Relaxed structures from a DFT study of these cases:
- an N vacancy with added H near the interface of Al2SiO5 on GaN(0001)
- an N vacancy near the interface of Al2SiO5 on GaN(0001)

They can include metastable forms and reference structures, such as a clean host or a free molecule. Learned potentials proposed many of the starting structures, and made any amorphous part.

A periodic cell (Al30Ga75H5N74O76Si15), relaxed in r2SCAN:
275
Lattice="11.4785 0 0 -0.4415 11.47 0 0.5053 -0.5656 23.5528" pbc="T T T"
N 3.584 0.936 0.023
N 7.234 8.619 0.045
N 0.993 10.149 0.032
N 0.463 1.676 0.055
N 2.693 3.979 0.079
N 8.07 5.566 0.074
N 10.279 7.859 0.061
N 9.375 10.883 0.073
Ga 8.455 0.736 0.503
Ga 5.38 1.507 0.495
Ga 7.566 3.747 0.548
Ga 3.636 7.548 0.545
Ga 10.679 3.018 0.642
Ga 4.506 4.532 0.576
Ga 1.411 5.311 0.624
Ga 9.871 6.018 0.611
Ga 6.693 6.839 0.629
Ga 5.845 9.844 0.57
Ga 2.814 10.567 0.59
Ga 2.24 2.206 0.682
Ga 0.582 8.346 0.655
Ga 8.933 9.093 0.725
Ga -0.336 11.388 0.71
N 8.464 0.699 2.481
N 5.391 1.458 2.471
N 7.588 3.754 2.512
N 4.51 4.516 2.541
N 3.613 7.577 2.536
N 5.841 9.892 2.533
N 2.753 10.63 2.548
N 2.282 2.209 2.604
N 10.674 2.997 2.582
N 1.416 5.318 2.57
N 9.818 6.054 2.567
N 6.718 6.822 2.583
N 0.558 8.349 2.587
N 8.942 9.111 2.64
N -0.353 11.384 2.623
Ga 6.706 0.2 3.174
Ga 3.637 0.937 3.185
Ga 0.508 1.71 3.224
Ga 8.897 2.481 3.173
Ga 5.824 3.24 3.16
Ga 2.746 4.024 3.17
Ga 11.135 4.782 3.208
Ga 8.039 5.536 3.185
Ga 4.942 6.302 3.176
Ga 1.879 7.081 3.234
Ga 10.272 7.829 3.235
Ga 7.152 8.605 3.211
Ga 4.073 9.356 3.186
Ga 1.002 10.13 3.238
Ga 9.345 10.909 3.226
N 6.706 0.194 5.135
N 3.613 0.952 5.137
N 8.902 2.475 5.128
N 5.819 3.237 5.117
N 2.738 4.033 5.115
N 8.04 5.529 5.144
N 4.942 6.306 5.134
N 0.5 1.703 5.157
N 11.134 4.775 5.152
N 1.865 7.089 5.178
N 10.27 7.843 5.182
N 7.154 8.603 5.161
N 4.063 9.373 5.151
N 0.992 10.141 5.186
N 9.357 10.901 5.171
Ga 2.274 2.25 5.723
Ga 11.57 -0.08 5.826
Ga 8.47 0.698 5.795
Ga 5.369 1.465 5.781
Ga 10.666 2.991 5.77
Ga 7.576 3.742 5.777
Ga 4.505 4.52 5.766
Ga 1.422 5.297 5.78
Ga 9.809 6.051 5.779
Ga 6.704 6.808 5.771
Ga 3.641 7.587 5.803
Ga 0.558 8.367 5.84
Ga 8.923 9.109 5.798
Ga 5.825 9.876 5.798
Ga 2.754 10.65 5.839
N 2.207 2.301 7.637
N 8.481 0.686 7.744
N 5.338 1.453 7.73
N 10.654 2.997 7.721
N 7.563 3.725 7.735
N 4.502 4.509 7.721
N 1.414 5.32 7.728
N 9.819 6.053 7.723
N 6.704 6.796 7.721
N 3.649 7.583 7.75
N 8.937 9.098 7.75
N 5.831 9.865 7.749
N 11.571 -0.094 7.794
N 0.58 8.393 7.796
N 2.764 10.669 7.817
Ga 0.483 1.716 8.34
Ga 2.73 4.047 8.339
Ga 11.139 4.77 8.341
Ga 8.041 5.523 8.312
Ga 6.69 0.199 8.351
Ga 3.534 1.048 8.402
Ga 8.909 2.473 8.372
Ga 5.786 3.211 8.409
Ga 4.943 6.279 8.397
Ga 1.893 7.085 8.393
Ga 10.288 7.837 8.369
Ga 7.165 8.575 8.359
Ga 9.35 10.872 8.424
Ga 4.075 9.351 8.454
Ga 1.026 10.171 8.523
N 8.075 5.494 10.239
N 6.742 0.173 10.266
N 0.527 1.685 10.333
N 8.957 2.469 10.333
N 2.73 3.99 10.333
N 11.166 4.745 10.296
N 1.922 7.045 10.33
N 10.355 7.805 10.307
N 7.205 8.516 10.303
Ga 2.457 2.04 10.422
N 5.763 3.107 10.363
N 4.96 6.197 10.354
N 4.146 9.233 10.401
N 9.349 10.845 10.407
N 1.097 10.201 10.55
Ga 9.835 6.03 10.843
Ga 10.718 2.99 10.949
Ga 7.559 3.728 10.851
Ga 1.431 5.29 10.924
Ga 6.731 6.733 10.879
Ga 5.924 9.822 10.89
Ga 11.545 -0.079 11.029
Ga 8.461 0.695 10.957
Ga 4.502 4.432 11.019
Ga 0.644 8.345 10.958
Ga 8.961 9.001 11.005
Ga 5.3 1.175 11.117
Ga 3.675 7.469 11.127
Ga 3.112 10.599 11.364
H 9.061 8.673 12.494
H 2.093 3.275 12.585
O 6.021 10.372 12.599
O 2.219 2.317 12.721
O 7.622 3.828 12.701
O 9.811 5.7 12.7
O 6.839 6.385 12.674
O 8.414 1.067 12.84
O 0.943 8.066 12.781
O 11.124 0.336 12.911
O 5.58 1.812 12.9
O 11.081 3.138 12.885
O 4.16 4.083 12.925
O 1.211 5.341 12.865
O 3.59 6.915 12.881
O 3.356 9.856 13.064
Al 7.221 2.269 13.44
Al 0.559 1.76 13.524
Al 11.118 4.816 13.497
Al 8.207 5.432 13.493
Al 3.979 2.188 13.604
Al 2.143 6.608 13.773
Al 9.53 0.133 13.891
O 8.134 10.064 14.026
Si 6.439 10.062 14.091
Si 0.532 8.741 14.197
O 3.386 0.719 14.283
Al 6.32 7.002 14.271
Si 2.859 10.605 14.377
Si 4.262 4.712 14.45
O 10.475 8.769 14.505
O 1.272 10.146 14.468
O 8.094 6.995 14.635
O 5.932 8.622 14.595
O 8.815 4.464 14.844
O 5.55 5.542 14.846
Al 8.805 8.589 14.863
O 7.223 2.374 15.119
O 4.066 3.174 15.143
O 2.943 5.458 15.117
O 1.181 7.492 15.101
O 6.463 -0.307 15.167
O 0.847 1.762 15.177
O 11.221 5.231 15.278
O 9.802 0.717 15.469
O 3.533 10.298 15.885
Si 9.784 4.745 16.031
Al 0.102 6.749 16.446
O 8.606 9.214 16.428
Al 1.06 0.831 16.556
Si 6.7 2.436 16.585
Al 5.611 -0.362 16.664
O 5.312 1.539 16.823
Al 3.623 2.46 16.817
O 10.121 3.356 16.856
O 0.763 10.598 16.906
Al 9.498 1.349 17.006
O 1.807 3.516 17.029
Al 2.792 5.079 16.988
O 9.701 6.107 16.954
O 2.708 0.995 17.238
O 6.643 3.897 17.215
O 1.462 6.188 17.446
O 11.164 8.155 17.403
Al 2.652 10.659 17.421
O 7.783 1.59 17.541
Al 0.246 3.244 17.724
O 3.887 6.638 17.695
O 6.707 6.794 17.716
O 4.049 3.94 17.755
Si 8.138 9.701 17.838
O 6.527 10.145 17.765
O 11.324 1.393 17.885
Si 0.387 9.429 17.986
O 9.375 -0.283 18.224
Al 8.428 6.742 18.222
O 2.023 9.073 18.213
O 4.208 10.845 18.238
Si 5.323 6.926 18.519
Al 2.409 7.344 18.465
Al 5.609 4.12 18.596
O 8.434 8.448 18.834
O 11.31 4.119 19.166
Al 5.442 10.088 19.231
O 11.229 10.189 19.225
Al 10.748 0.151 19.26
O 8.813 5.314 19.267
O 4.969 8.33 19.268
Al 7.542 1.733 19.395
O 9.165 2.549 19.443
O 5.398 5.615 19.549
O 6.204 2.829 19.629
Si 9.751 4.097 19.664
O 7.094 0.085 19.968
O 2.059 6.977 20.064
O 10.678 0.909 20.905
O 5.349 10.038 21.091
O 1.741 -0.361 21.29
O 7.661 1.983 21.34
O 1.414 2.577 21.297
O 10.111 3.821 21.291
O 2.325 4.737 21.304
O 9.383 7.312 21.297
O 6.352 7.514 21.345
O 8.043 9.867 21.343
O 4.606 2.621 21.403
O 0.233 8.654 21.449
O 2.93 9.061 21.355
Al 9.432 2.149 21.544
Si 6.237 2.944 21.516
O 6.693 4.487 21.493
Al 5.673 5.89 21.509
O 0.265 6.028 21.464
Si 2.426 6.364 21.501
O 4.055 6.692 21.497
Al 4.607 8.451 21.539
Si 6.756 10.812 21.487
Al 0.454 4.244 21.566
Al 7.929 8.15 21.698
Al 0.829 1.001 21.755
Al 3.047 3.215 21.788
Si 1.518 9.602 21.81
Si 10.869 7.324 21.857
H 4.04 0.369 22.555
H 8.538 5.015 22.607
H 9.879 10.239 22.607
N 7.177 -0.33 23.256
N 9.46 1.943 23.432
N 6.31 2.704 23.411
N 2.313 6.537 23.366
N 11.687 4.181 23.506
N 5.473 5.732 23.525
N 4.627 8.75 23.496

A periodic cell (Al30Ga75H5N74O76Si15), relaxed in r2SCAN:
275
Lattice="11.4785 0 0 -0.4415 11.47 0 0.5053 -0.5656 23.5528" pbc="T T T"
N 3.581 0.937 0.025
N 7.23 8.618 0.048
N 0.99 10.15 0.034
N 0.46 1.675 0.055
N 2.69 3.979 0.083
N 8.067 5.567 0.076
N 10.276 7.86 0.063
N 9.373 10.883 0.075
Ga 8.452 0.737 0.504
Ga 5.377 1.508 0.497
Ga 7.564 3.748 0.55
Ga 3.633 7.548 0.55
Ga 10.677 3.018 0.644
Ga 4.503 4.533 0.581
Ga 1.41 5.313 0.628
Ga 9.867 6.02 0.615
Ga 6.689 6.838 0.632
Ga 5.841 9.844 0.575
Ga 2.81 10.569 0.595
Ga 2.236 2.206 0.685
Ga 0.579 8.348 0.659
Ga 8.93 9.093 0.728
Ga -0.339 11.389 0.713
N 8.461 0.701 2.483
N 5.388 1.46 2.474
N 7.586 3.756 2.514
N 4.507 4.517 2.545
N 3.611 7.579 2.54
N 5.838 9.894 2.537
N 2.28 2.21 2.607
N 10.673 2.998 2.584
N 1.415 5.319 2.574
N 9.815 6.057 2.571
N 6.715 6.823 2.587
N 0.556 8.352 2.59
N 8.94 9.112 2.642
N 2.75 10.632 2.551
N -0.354 11.386 2.627
Ga 6.703 0.203 3.178
Ga 3.635 0.94 3.191
Ga 0.508 1.713 3.231
Ga 8.895 2.483 3.175
Ga 5.822 3.241 3.165
Ga 2.743 4.023 3.177
Ga 11.133 4.785 3.21
Ga 8.037 5.538 3.19
Ga 4.938 6.304 3.182
Ga 1.877 7.083 3.238
Ga 10.27 7.832 3.239
Ga 7.149 8.607 3.213
Ga 4.069 9.36 3.192
Ga 1.002 10.133 3.245
Ga 9.343 10.91 3.228
N 6.703 0.198 5.14
N 3.612 0.956 5.14
N 8.9 2.48 5.129
N 5.816 3.239 5.123
N 2.736 4.032 5.122
N 8.038 5.533 5.149
N 4.939 6.309 5.141
N 0.501 1.707 5.163
N 11.132 4.779 5.153
N 1.863 7.092 5.181
N 10.27 7.847 5.186
N 7.152 8.606 5.163
N 4.059 9.378 5.157
N 0.994 10.146 5.193
N 9.356 10.903 5.172
Ga 2.277 2.249 5.741
Ga 11.569 -0.077 5.83
Ga 8.471 0.702 5.792
Ga 5.362 1.467 5.794
Ga 10.666 2.996 5.772
Ga 7.572 3.745 5.78
Ga 4.501 4.522 5.772
Ga 1.421 5.3 5.783
Ga 9.809 6.055 5.782
Ga 6.702 6.813 5.776
Ga 3.637 7.592 5.81
Ga 0.558 8.371 5.845
Ga 8.921 9.112 5.802
Ga 5.822 9.877 5.797
Ga 2.755 10.661 5.857
N 8.486 0.692 7.739
N 5.331 1.454 7.743
N 2.211 2.298 7.653
N 10.652 3.004 7.718
N 7.559 3.731 7.742
N 4.498 4.511 7.727
N 1.413 5.324 7.726
N 9.819 6.059 7.726
N 6.702 6.803 7.726
N 5.829 9.864 7.748
N 11.57 -0.091 7.795
N 3.647 7.589 7.757
N 0.58 8.398 7.801
N 8.933 9.101 7.755
N 2.767 10.687 7.836
Ga 6.697 0.198 8.331
Ga 0.485 1.723 8.344
Ga 11.142 4.776 8.344
Ga 8.042 5.531 8.311
Ga 8.912 2.479 8.368
Ga 5.781 3.213 8.403
Ga 2.721 4.044 8.351
Ga 4.94 6.282 8.397
Ga 1.89 7.085 8.401
Ga 10.289 7.843 8.373
Ga 7.161 8.582 8.367
Ga 9.351 10.876 8.423
Ga 3.511 1.075 8.486
Ga 4.072 9.359 8.46
Ga 1.03 10.178 8.523
N 6.747 0.174 10.247
N 8.073 5.502 10.24
N 0.485 1.691 10.307
N 8.943 2.48 10.333
N 2.721 4.02 10.321
N 11.167 4.754 10.295
N 1.919 7.051 10.337
N 10.357 7.815 10.315
N 7.198 8.529 10.317
N 5.748 3.096 10.381
N 4.964 6.192 10.354
N 4.156 9.227 10.412
N 9.341 10.847 10.408
Ga 2.378 2.11 10.607
N 1.108 10.215 10.552
Ga 7.551 3.736 10.834
Ga 9.84 6.034 10.842
Ga 8.459 0.706 10.949
Ga 5.216 1.163 10.933
Ga 10.71 3.001 10.947
Ga 6.729 6.741 10.879
Ga 5.923 9.842 10.907
Ga 11.543 -0.071 11.019
Ga 4.477 4.434 11.011
Ga 1.431 5.291 10.952
Ga 0.65 8.356 10.961
Ga 8.96 9.006 11.009
Ga 3.676 7.461 11.123
Ga 3.109 10.581 11.368
H 9.046 8.659 12.497
O 2.276 2.009 12.551
O 6.015 10.454 12.62
O 7.596 3.858 12.69
O 9.819 5.687 12.699
O 6.851 6.401 12.673
O 8.448 1.089 12.85
O 0.975 8.126 12.787
O 11.14 0.332 12.887
O 11.114 3.133 12.863
O 4.193 4.018 12.911
O 1.192 5.415 12.862
O 3.604 6.904 12.88
O 5.62 1.701 13.005
O 3.377 9.871 13.081
H 5.654 0.776 13.341
Al 0.68 1.753 13.405
Al 7.345 2.331 13.477
Al 11.146 4.804 13.482
Al 8.221 5.463 13.49
Al 3.788 2.213 13.557
Al 2.142 6.641 13.771
Al 9.589 0.142 13.883
O 8.146 10.086 14.018
Si 6.462 10.063 14.095
Si 0.549 8.79 14.203
Al 6.322 6.995 14.271
O 3.586 0.708 14.388
Si 4.246 4.702 14.428
Si 2.899 10.608 14.41
O 10.487 8.842 14.494
O 1.3 10.194 14.478
O 8.106 7.01 14.633
O 5.942 8.624 14.563
O 8.784 4.464 14.841
O 5.543 5.527 14.82
Al 8.823 8.605 14.852
O 0.94 1.725 15.078
O 7.251 2.348 15.145
O 4.005 3.176 15.12
O 2.939 5.473 15.097
O 1.171 7.522 15.103
O 6.438 -0.304 15.154
O 11.206 5.233 15.266
O 9.846 0.71 15.475
O 3.542 10.242 15.92
Si 9.772 4.743 16.017
Al 0.095 6.748 16.439
O 8.584 9.225 16.413
Al 1.043 0.817 16.492
Si 6.695 2.429 16.602
Al 5.594 -0.368 16.67
O 5.305 1.537 16.817
Al 3.603 2.445 16.787
O 10.113 3.35 16.835
O 9.688 6.101 16.944
O 0.743 10.59 16.904
Al 9.497 1.347 17.003
O 1.786 3.511 17
Al 2.78 5.069 16.966
O 2.687 0.983 17.217
O 6.628 3.895 17.213
O 1.457 6.185 17.433
O 11.145 8.149 17.4
Al 2.636 10.656 17.434
O 7.781 1.585 17.55
Al 11.715 3.238 17.712
O 4.031 3.926 17.737
O 3.881 6.633 17.685
O 6.698 6.788 17.706
Si 8.127 9.704 17.83
O 6.514 10.152 17.758
O 11.319 1.39 17.856
Si 0.371 9.423 17.984
O 9.37 -0.285 18.218
Al 8.419 6.737 18.215
O 2.007 9.067 18.216
O 4.195 10.858 18.254
Si 5.315 6.922 18.511
Al 2.403 7.338 18.457
Al 5.586 4.111 18.591
O 8.423 8.447 18.819
O 11.302 4.12 19.147
Al 10.749 0.153 19.248
Al 5.432 10.088 19.232
O 11.217 10.182 19.226
O 8.809 5.316 19.265
O 4.967 8.329 19.257
Al 7.539 1.733 19.403
O 9.162 2.551 19.441
O 5.386 5.611 19.542
O 6.196 2.827 19.626
Si 9.75 4.099 19.659
O 7.094 0.082 19.972
O 2.057 6.969 20.058
O 10.678 0.912 20.895
O 5.344 10.034 21.091
O 1.739 -0.362 21.288
O 7.66 1.99 21.339
O 1.41 2.578 21.3
O 10.115 3.823 21.286
O 2.322 4.737 21.309
O 9.38 7.31 21.298
O 6.347 7.512 21.345
O 8.039 9.861 21.345
O 4.603 2.623 21.405
O 2.925 9.056 21.356
Al 9.433 2.151 21.541
Si 6.232 2.946 21.518
O 6.688 4.489 21.49
Al 5.666 5.89 21.509
O 0.266 6.03 21.467
Si 2.419 6.365 21.5
O 4.049 6.693 21.497
Al 4.602 8.45 21.547
O 0.229 8.654 21.451
Si 6.753 10.806 21.489
Al 0.454 4.245 21.578
Al 7.925 8.145 21.703
Al 0.826 1 21.754
Al 3.044 3.216 21.792
Si 1.515 9.602 21.812
Si 10.866 7.325 21.859
H 4.037 0.369 22.557
H 8.535 5.017 22.608
H 9.877 10.239 22.609
N 7.174 -0.33 23.256
N 9.458 1.944 23.43
N 6.307 2.705 23.412
N 2.31 6.538 23.368
N 11.684 4.183 23.512
N 5.469 5.732 23.527
N 4.623 8.75 23.5

A periodic cell (Al30Ga75H5N74O76Si15), relaxed in r2SCAN:
275
Lattice="11.4785 0 0 -0.4415 11.47 0 0.5053 -0.5656 23.5528" pbc="T T T"
N 3.582 0.93 0.024
N 0.46 1.669 0.049
N 0.991 10.146 0.031
N 2.687 3.972 0.08
N 8.062 5.562 0.075
N 10.275 7.856 0.06
N 7.227 8.613 0.051
N 9.373 10.879 0.076
Ga 8.453 0.735 0.506
Ga 5.376 1.504 0.5
Ga 7.559 3.742 0.547
Ga 3.632 7.544 0.547
Ga 10.676 3.013 0.636
Ga 4.498 4.528 0.582
Ga 1.407 5.304 0.623
Ga 9.866 6.012 0.603
Ga 6.685 6.833 0.632
Ga 5.839 9.84 0.576
Ga 2.812 10.562 0.592
Ga 2.237 2.199 0.68
Ga 0.578 8.342 0.654
Ga 8.928 9.088 0.724
Ga -0.337 11.384 0.71
N 8.457 0.696 2.482
N 5.385 1.453 2.477
N 7.582 3.748 2.511
N 4.503 4.511 2.548
N 3.611 7.575 2.539
N 5.835 9.889 2.539
N 2.282 2.201 2.603
N 10.674 2.991 2.578
N 1.417 5.309 2.57
N 9.813 6.045 2.56
N 6.711 6.817 2.587
N 0.556 8.343 2.587
N 8.935 9.104 2.637
N 2.75 10.625 2.552
N -0.354 11.381 2.625
Ga 6.699 0.196 3.179
Ga 3.633 0.931 3.193
Ga 0.512 1.709 3.225
Ga 8.896 2.478 3.167
Ga 5.818 3.234 3.165
Ga 2.741 4.011 3.179
Ga 11.133 4.776 3.202
Ga 8.034 5.53 3.179
Ga 4.933 6.298 3.181
Ga 1.88 7.072 3.232
Ga 10.266 7.821 3.221
Ga 7.144 8.601 3.211
Ga 4.067 9.353 3.194
Ga 1.001 10.125 3.24
Ga 9.339 10.905 3.214
N 6.696 0.19 5.144
N 3.61 0.942 5.146
N 8.905 2.473 5.12
N 5.813 3.23 5.123
N 2.735 4.013 5.128
N 11.136 4.77 5.145
N 8.034 5.522 5.136
N 4.931 6.304 5.141
N 0.511 1.706 5.159
N 1.871 7.077 5.175
N 10.262 7.831 5.165
N 7.143 8.6 5.164
N 4.057 9.372 5.163
N 0.989 10.134 5.192
N 9.347 10.897 5.154
Ga 11.556 -0.076 5.798
Ga 8.466 0.699 5.779
Ga 5.356 1.46 5.799
Ga 2.285 2.232 5.763
Ga 10.67 2.989 5.766
Ga 7.574 3.734 5.768
Ga 4.498 4.516 5.772
Ga 1.424 5.286 5.781
Ga 9.806 6.038 5.765
Ga 6.698 6.798 5.762
Ga 3.638 7.591 5.822
Ga 0.55 8.346 5.811
Ga 8.921 9.104 5.775
Ga 5.816 9.872 5.81
Ga 2.753 10.649 5.861
N 8.48 0.694 7.723
N 2.238 2.264 7.688
N 10.667 2.993 7.713
N 7.566 3.717 7.724
N 4.495 4.511 7.723
N 1.423 5.306 7.725
N 9.815 6.033 7.707
N 6.699 6.782 7.711
N 8.938 9.091 7.726
N 11.54 -0.084 7.754
N 5.323 1.45 7.751
N 3.649 7.602 7.777
N 0.562 8.355 7.761
N 5.823 9.861 7.773
N 2.742 10.667 7.853
Ga 6.696 0.211 8.329
Ga 0.497 1.712 8.345
Ga 11.15 4.765 8.339
Ga 8.04 5.511 8.299
Ga 10.274 7.812 8.343
Ga 7.174 8.555 8.321
Ga 8.922 2.476 8.36
Ga 5.787 3.22 8.391
Ga 2.729 4.025 8.365
Ga 4.935 6.279 8.402
Ga 1.892 7.072 8.393
Ga 0.961 10.145 8.401
Ga 9.331 10.871 8.392
Ga 3.534 1.034 8.534
Ga 4.057 9.371 8.524
N 6.773 0.193 10.248
N 8.077 5.485 10.225
N 0.509 1.679 10.31
N 8.973 2.486 10.323
N 5.78 3.148 10.347
N 2.733 3.993 10.329
N 11.187 4.749 10.29
N 1.931 7.049 10.33
N 10.335 7.763 10.282
N 7.268 8.47 10.269
N 4.957 6.203 10.355
N 0.825 10.123 10.396
N 9.299 10.838 10.373
N 4.212 9.264 10.49
Ga 2.411 2.08 10.67
H 1.754 10.4 10.718
Ga 9.832 5.996 10.838
Ga 6.067 9.81 10.777
Ga 8.471 0.728 10.943
Ga 7.577 3.737 10.85
Ga 6.731 6.711 10.871
Ga 0.592 8.267 10.944
Ga 11.441 -0.035 11.01
Ga 10.738 3.002 10.953
Ga 4.483 4.447 11.038
Ga 1.455 5.28 10.957
Ga 8.995 8.985 10.988
Ga 5.355 1.307 11.052
Ga 3.684 7.492 11.136
Ga 3.926 10.684 11.911
H 9.1 8.698 12.482
O 2.309 1.963 12.587
O 5.903 10.323 12.564
O 7.635 3.831 12.697
O 9.817 5.669 12.695
O 6.851 6.379 12.663
O 8.375 1.074 12.825
O 0.948 8.224 12.752
O 11.103 0.346 12.876
O 5.553 1.878 12.889
O 11.159 3.136 12.86
O 4.113 4.1 12.902
O 1.182 5.461 12.857
O 3.591 6.939 12.883
Al 0.698 1.738 13.427
Al 7.191 2.29 13.444
O 3.444 9.739 13.377
Al 11.156 4.809 13.486
Al 8.218 5.43 13.492
Al 3.884 2.152 13.565
Al 2.159 6.64 13.797
Al 9.524 0.162 13.869
O 8.074 10.093 13.962
Si 6.39 10.055 14.089
Si 0.514 8.815 14.191
Al 6.32 6.979 14.263
Si 4.234 4.704 14.426
O 3.543 0.698 14.473
O 10.449 8.866 14.476
O 1.263 10.206 14.545
O 8.104 7.01 14.613
O 5.937 8.6 14.574
Si 2.863 10.605 14.579
O 5.535 5.523 14.822
Al 8.78 8.624 14.823
O 8.763 4.476 14.873
O 0.903 1.716 15.107
O 7.23 2.341 15.125
O 4.018 3.176 15.113
O 2.934 5.485 15.113
O 1.137 7.528 15.067
O 6.375 -0.338 15.163
O 11.199 5.24 15.266
O 9.791 0.718 15.456
Si 9.768 4.758 16.027
O 3.505 10.26 16.073
Al 0.082 6.771 16.431
O 8.544 9.258 16.379
Al 1.063 0.856 16.541
Si 6.695 2.437 16.586
Al 5.577 -0.356 16.71
O 5.306 1.545 16.831
Al 3.628 2.458 16.783
O 10.104 3.371 16.856
Al 9.487 1.356 16.989
O 1.76 3.545 17.009
Al 2.765 5.087 16.975
O 9.697 6.122 16.951
O 0.762 10.641 16.984
O 6.624 3.901 17.207
O 2.689 1.038 17.292
O 1.448 6.222 17.429
O 11.148 8.192 17.37
O 7.777 1.599 17.547
Al 2.628 10.714 17.576
Al 11.7 3.26 17.733
O 4.026 3.946 17.731
O 3.872 6.657 17.703
O 6.69 6.799 17.716
Si 8.113 9.719 17.809
O 6.495 10.161 17.768
O 11.301 1.408 17.869
Si 0.359 9.443 18.015
O 9.357 -0.274 18.199
Al 8.413 6.749 18.213
O 1.987 9.093 18.296
O 4.203 10.918 18.349
Si 5.309 6.933 18.524
Al 2.394 7.358 18.472
Al 5.584 4.118 18.585
O 8.427 8.463 18.793
Al 10.721 0.161 19.248
O 11.296 4.127 19.183
O 8.799 5.325 19.264
O 4.969 8.34 19.283
Al 5.446 10.102 19.264
O 11.166 10.177 19.253
Al 7.53 1.736 19.398
O 9.149 2.559 19.455
O 5.382 5.614 19.546
O 6.189 2.831 19.625
Si 9.733 4.108 19.673
O 7.114 0.078 19.982
O 2.055 6.963 20.068
O 10.665 0.915 20.898
O 5.357 10.039 21.116
O 1.735 -0.366 21.281
O 7.647 1.985 21.344
O 1.404 2.572 21.293
O 10.093 3.831 21.3
O 2.32 4.731 21.308
O 9.38 7.313 21.293
O 6.351 7.506 21.347
O 4.597 2.612 21.405
O 0.236 8.646 21.45
O 2.932 9.063 21.356
O 8.049 9.858 21.357
Al 9.42 2.154 21.54
Si 6.225 2.942 21.517
O 6.684 4.484 21.493
Al 5.665 5.886 21.508
O 0.258 6.023 21.465
Si 2.423 6.356 21.505
O 4.051 6.691 21.501
Al 4.607 8.449 21.54
Si 6.767 10.809 21.503
Al 0.446 4.24 21.559
Al 0.819 0.995 21.747
Al 7.925 8.142 21.708
Al 3.038 3.207 21.788
Si 1.518 9.599 21.809
Si 10.865 7.321 21.856
H 4.042 0.362 22.556
H 8.526 5.01 22.607
H 9.875 10.236 22.61
N 7.179 -0.332 23.268
N 9.454 1.94 23.43
N 6.301 2.701 23.415
N 2.309 6.531 23.368
N 11.684 4.176 23.503
N 5.466 5.726 23.529
N 4.624 8.745 23.5
